Simulation summary

When a crystalline CrIr gate electrode on Al₂O₃ is calculated with r²SCAN with HSE06 band edges (remark: a learned potential made the glass; doubtful), the p-type Schottky barrier is 3.731 eV. When SiO₂(100) [I4̄2d] covered by cubic NiAl(110) is calculated with r²SCAN+rVV10, the minimum atom–atom distance between film and substrate is 1.81 Å. When rhombohedral BaGeF₆(112̄0) covered by α-Al(111) is calculated with r²SCAN+rVV10, the minimum atom–atom distance between film and substrate is 2.80 Å and the interfacial dipole is 0.12 eV. When orthorhombic AlTaO₄(010) covered by rhombohedral KLaTe₂(101̄4) is calculated with r²SCAN+rVV10, the ideal work of separation (W_sep) is 1.23 J m-2, the minimum atom–atom distance between film and substrate is 2.53 Å and the interfacial dipole is -0.12 eV. We ran r2SCAN meta-GGA on amorphous La0.9Ba0.1O1.45 on 4H-SiC (remark: a learned potential made the glass) and found that its gate dielectric density is 5.847 g/cm³ and its high-frequency dielectric constant of the insulator is 4.085. We ran r²SCAN+rVV10 on cubic RuAl(110) covered by hexagonal Ni₃N(101̄1) and found that its ideal work of separation (W_sep) is 4.20 J m-2, its minimum atom–atom distance between film and substrate is 2.21 Å and its contact potential V_c is -0.31 eV. We ran r2SCAN meta-GGA on a largely disordered AlSr gate electrode on Al₂O₃ (remark: a learned potential made the glass; this method failed its lab check) and found that its WF_eff is 3.173 eV. We ran r²SCAN+rVV10 on Mg(0001) bonded to Pb-terminated PbTiO₃(100) (tetragonal perovskite type) and found that its interfacial spacing d is 2.47 Å. When the In₀.₇₅Ga₀.₂₅As₀.₇₅Sb₀.₂₅/Al₀.₁₂₅Ga₀.₈₇₅Sb interface on Al₀.₁₂₅Ga₀.₈₇₅Sb(110) is calculated with HSE06 + spin-orbit coupling, the conduction-band offset (Al₀.₁₂₅Ga₀.₈₇₅Sb minus In₀.₇₅Ga₀.₂₅As₀.₇₅Sb₀.₂₅) is 0.935 eV, the valence-band offset (In₀.₇₅Ga₀.₂₅As₀.₇₅Sb₀.₂₅ minus Al₀.₁₂₅Ga₀.₈₇₅Sb) is -0.309 eV, the calculated energy gap of In₀.₇₅Ga₀.₂₅As₀.₇₅Sb₀.₂₅ is 0.086 eV and the calculated energy gap of Al₀.₁₂₅Ga₀.₈₇₅Sb is 0.711 eV. When In0.3125Ga0.6875As0.4375P0.5625/In0.3125Al0.6875As0.25P0.75 on GaAs(110) is calculated with HSE06 + spin-orbit coupling, the conduction-band offset (In₀.₃₁₂₅Al₀.₆₈₇₅As₀.₂₅P₀.₇₅ minus In₀.₃₁₂₅Ga₀.₆₈₇₅As₀.₄₃₇₅P₀.₅₆₂₅) is 0.053 eV, the valence-band offset (In₀.₃₁₂₅Ga₀.₆₈₇₅As₀.₄₃₇₅P₀.₅₆₂₅ minus In₀.₃₁₂₅Al₀.₆₈₇₅As₀.₂₅P₀.₇₅) is 0.466 eV, the calculated energy gap of In₀.₃₁₂₅Ga₀.₆₈₇₅As₀.₄₃₇₅P₀.₅₆₂₅ is 1.558 eV and the calculated energy gap of In₀.₃₁₂₅Al₀.₆₈₇₅As₀.₂₅P₀.₇₅ is 2.077 eV. We ran r²SCAN+rVV10 with HSE06 band edges on Pnma NiGe(101) on P42/mnm GeO2(110) (remark: this method failed a lab check: a barrier's change between two metals on one substrate) and found that its n-type Schottky barrier is 0.90 eV and its p-type Schottky barrier is 2.85 eV. When the cubic ZrO₂(110)/anti-bixbyite Mg₃P₂(110) heterojunction is calculated with r²SCAN+rVV10 with HSE06 band edges, the valence-band offset (ZrO₂ minus Mg₃P₂) is -2.77 eV and the conduction-band offset (ZrO₂ minus Mg₃P₂) is 0.00 eV. When cubic ScSb(100) covered by tetragonal Pd₄S(001) is calculated with r²SCAN+rVV10, the ideal work of separation (W_sep) is 2.64 J m-2, the minimum atom–atom distance between film and substrate is 2.51 Å and the contact potential V_c is 0.52 eV. We ran r²SCAN+rVV10 on cubic C(100) covered by cubic TiIr₃(100) and found that its minimum atom–atom distance between film and substrate is 2.01 Å. We ran r²SCAN with HSE06 band edges on WB₂ on top of 6H-SiC(0001) (remark: this method failed its lab check) and found that its n-type Schottky barrier is 0.94 eV and its p-type Schottky barrier is 1.96 eV. We ran r²SCAN+rVV10 with HSE06 band edges on the tetragonal CuInSe₂(110)/tetragonal AlInAs₂(112) [zincblende (110)] heterojunction, lattice match 2 (remark: not checked against measurements) and found that its valence-band offset (CuInSe₂ minus AlInAs₂) is -0.08 eV and its conduction-band offset (CuInSe₂ minus AlInAs₂) is -0.73 eV.